orthorhombic La₂CuTiS₅ (space group Cmc2₁) by r2SCAN meta-GGA -> electron effective mass along the a axis 1.0 mₑ, electron effective mass along c 2.2 mₑ, electron effective mass along b 5.7 mₑ
parageorgbokiite (Cu₅O₂(SeO₃)₂Cl₂) by HSE06 hybrid DFT -> computed minimum direct band gap 2.98 eV